ordered Hf0.5Zr0.5W2 (F-43m), fixed HfZrCo4 cell
functional: DFT-r2SCAN
average nearest-neighbor distance: 2.549 Å
⟨dNN⟩ (W site, 6-fold coordination): 2.411 Å

ordered Hf0.5Ti0.5O2 (P-42_1m), +1% biaxial strain parallel to (001), zero out-of-plane strain
functional: DFT-PBEsol
average nearest-neighbor distance: 1.975 Å
smallest first-neighbour distance of titanium: 1.939 Å
longest Ti bond length in the first coordination shell: 2.033 Å

Ru5Sn2Si (Fmmm), on the lattice of Fe5Sn2Si
functional: DFT-PBEsol
average nearest-neighbor distance: 2.502 Å
average distance from the Ru site to the atoms in its nearest-neighbour shell: 2.637 Å

Ru3CoCu6Al2 (Cm), +4.5% [010] uniaxial strain, lateral dimensions fixed
functional: DFT-PBEsol
average nearest-neighbor distance: 2.471 Å
smallest first-neighbour distance of copper: 2.424 Å
longest Cu bond length in the first coordination shell: 3.137 Å

WSnO4 (Pnna), +4.5% shear strain between [001] and [100]
functional: DFT-HSE06
average nearest-neighbor distance: 1.888 Å
smallest first-neighbour distance of tin: 2.186 Å
longest Sn bond length in the first coordination shell: 2.395 Å

C4N4O4Ge (P2_1/c), fixed C4N4O4Si cell
functional: r2SCAN+D3(BJ)
average nearest-neighbor distance: 1.224 Å
⟨dNN⟩ (Ge site, 4-fold coordination): 1.788 Å

plutonium (Fddd), +3.6% biaxial strain parallel to (010), zero out-of-plane strain
functional: DFT-r2SCAN
average nearest-neighbor distance: 2.445 Å
smallest first-neighbour distance of plutonium: 2.445 Å
longest Pu bond length in the first coordination shell: 2.445 Å

SrPdAs (P-6m2), fixed BaPdAs cell
functional: DFT-r2SCAN
average nearest-neighbor distance: 2.834 Å
⟨dNN⟩ (Sr site, 12-fold coordination): 3.472 Å